First-principles data

[r2SCAN+rVV10] MgPtIn (Pnma): bulk modulus = 85 GPa
[r²SCAN] Ca7O38SiTa12 (R3): volume = 14 Å³ per atom
[r²SCAN] F48GaIr7Mg8 (R-3): shear modulus = 27 GPa, Young's modulus = 62 GPa
[DD-r2SCANH with spin-orbit coupling] AlB2BiO6 (C2): excess of the least direct gap over the band gap by DD-r2SCANH = 0.22 eV
[r²SCAN] (0 1 0)-oriented AgHg2InSe4 surface (Cm): surface energy = 0.2 J/m²
[rev-vdW-DF2] CdCs2Se2 (Ibam): density = 4.66 g/cm³, energy above competing phases = -36 meV/atom
[r2SCAN0] Ca8HoO32Sr23 (P4/mmm) (remark: 4f moments left out): net moment = 0.0 μB per atom
[r²SCAN] Sc3MgPt2 (Fd-3m): energy of formation = -0.9 eV per atom
[HSE06] Ba3Ho4O9 (R32) (remark: 4f levels left out): calculated band gap = 4.7 eV
[r²SCAN] Ge16Hf15Os (Cm): energy of formation = -0.6 eV per atom
[r2SCAN+U] TiNb3O6 (R-3), (3-1-21) surface: surface energy = 1.1 J/m²
[r²SCAN] (2 0 -1)-oriented Nb12O29 surface (C2/m): work function = 3.5 eV
[r²SCAN] Co5Fe5Mo2Y (P-1): volume = 13 Å³ per atom
[r2SCAN+rVV10] Nb9RhS20 (P-1): energy of formation = -1.1 eV per atom
[r2SCAN+rVV10] MgCd2S3 (Cmc21), (110) surface: surface energy = 0.6 J/m²
[r²SCAN] rock-salt TaC (Fm-3m), dilute B solute: heat of solution of B on C's site = -0.45 eV, heat of solution of B on C's site at saturation = 0.30 eV, change of volume by one atom of B on C's site = 1.8 Å³
[r²SCAN] (1 0 1)-oriented Al2MnNi surface (I4/mmm): surface energy = 1.8 J/m²
[HSE06+D3] Bi2PbTe4 (R-3m): volume = 33 Å³ per atom
[r2SCAN+rVV10] (1 1 0)-oriented Ge2KN3 surface (Cmc21): surface energy = 1.1 J/m²
[PET-MAD, on structures that it relaxed and DFT didn't] Os2Ir (Cmcm), (010) surface (remark: on (010), next to Ir): energy of H2's fragments side by side by a learned potential, which relaxed the structures = -0.76 eV
[r²SCAN] La2SnO5 (Pnma), (210) surface: ionization potential = 6.0 eV
[r2SCAN+rVV10] brownmillerite C2A: mean electron mass = 0.51 electron masses
[r²SCAN] C4NbTi4 (I4/m): density = 5.34 g/cm³, energy above competing phases = 41 meV/atom, cohesive energy = 7.06 eV/atom, states at Fermi level = 0.42 per eV per atom
[an optimally tuned hybrid (PBE-based)] monoclinic gallium monotelluride: tuned share of exact exchange at short range = 29.3 %, spread of the Wannier function that it's tuned on = 3.46 Å²
[r²SCAN] (1 0 0)-oriented MoNiP3W surface (C2/m) (remark: on the Ni4P side of (100), S next to Ni and P, H to P): energy of H2S's fragments side by side in r2SCAN = -1.23 eV
[r2SCAN, with the LDA for the positron] Ni4Sn2Sr (I4/mcm): positron lifetime in the perfect crystal = 149.7 ps
[r²SCAN] BaCuFSe (P4/nmm) (remark: no self-trapped carrier was found): hole self-trapping energy = 0.00 eV
[r2SCANh] Ga15O32Zn8Zr (R-3m): calculated band gap = 0.0 eV
[r²SCAN] Zr6CuBi2 (P-62m): volume = 22 Å³ per atom
[r²SCAN] In2Mg2Te5 (P-3m1): energy of formation = -0.7 eV per atom
[B3LYP] Ag8IrLa7O16 (R-3m): density = 6.18 g/cm³, energy above competing phases = 72 meV/atom
[r²SCAN] (10-14)-oriented B2CrDyO6 surface (R-3): adsorption energy of whole H2 in r2SCAN = -0.24 eV